harmonic transition-state theory on r2SCAN+rVV10//rev-vdW-DF2 gives the elementary step N2O* → NO* + N* on CO-covered Ir(111) with 7.8 preadsorbed CO per nm² (1.03 nm² cell) (remark: the same calculation in rev-vdW-DF2 missed its lab check on clean surfaces' barriers; the layer rearranges into a higher form than its reference, and a lower one may exist; the barrier may be too high, as the path starts above the reactants' lowest state) a decadic logarithm of the forward rate coefficient in s⁻¹ at 200 °C of 6.2, a decadic logarithm of the forward rate coefficient in s⁻¹ at 300 °C of 7.5 and a decadic logarithm of the forward rate coefficient in s⁻¹ at 400 °C of 8.3.

harmonic transition-state theory on optB88-vdW//rev-vdW-DF2 predicts that the reaction Rh(EtCp)(cod)* + O* → Rh(cyclo[CCH2CH2CHCHCH2CH2CH])(EtCp)* + OH* on Rh(211) precovered with 7.9 O per nm² (1.78 nm² cell, cod: 1,5-cyclooctadiene) (remark: the same calculation in rev-vdW-DF2 missed its lab check on clean surfaces' barriers; the layer rearranges into a higher form than its reference, and a lower one may exist; the barrier may be too high, as the path starts above the reactants' lowest state; the surface itself rearranges; may be too fast, as any rise to the separated fragments isn't counted) has a log10 of the forward rate coefficient in s⁻¹ per surface site at 200 °C, for unit coverages of the reactants of -4.2, a log10 of the forward rate coefficient in s⁻¹ per surface site at 300 °C, for unit coverages of the reactants of -1.2 and a log10 of the forward rate coefficient in s⁻¹ per surface site at 400 °C, for unit coverages of the reactants of 0.9.

harmonic transition-state theory on RPBE//rev-vdW-DF2 predicts that the reaction MoCl4* → MoCl3* + Cl* on Mo(321) precovered with 12.6 NH per nm² (1.11 nm² cell) (remark: it may split as it lands; may be too fast, as any rise to the separated fragments isn't counted) has a decadic logarithm of the forward rate coefficient in s⁻¹ at 200 °C of 2.2, a decadic logarithm of the forward rate coefficient in s⁻¹ at 300 °C of 4.0 and a decadic logarithm of the forward rate coefficient in s⁻¹ at 400 °C of 5.3.

harmonic transition-state theory on rev-vdW-DF2 predicts that the reaction Ru(CH2CHCHCH2)(PhEt)* → Ru(cyclo[C(CH2CH2)CHCHCHCHCH])(CH2CHCHCH2)* + H* on Ru(10-15) precovered with 5.9 O per nm² (1.69 nm² cell, PhEt: ethylbenzene) (remark: this method missed its lab check on clean surfaces' barriers; the layer rearranges into a higher form than its reference, and a lower one may exist; the search may have missed a lower arrangement of the layer; may be too fast, as any rise to the separated fragments isn't counted) has a decadic logarithm of the forward rate coefficient in s⁻¹ at 200 °C of 5.6, a decadic logarithm of the forward rate coefficient in s⁻¹ at 300 °C of 6.6, a decadic logarithm of the forward rate coefficient in s⁻¹ at 400 °C of 7.3 and a base-10 logarithm of the reaction probability per incident gas molecule at 300 °C, if not blocked by the layer of 0.0.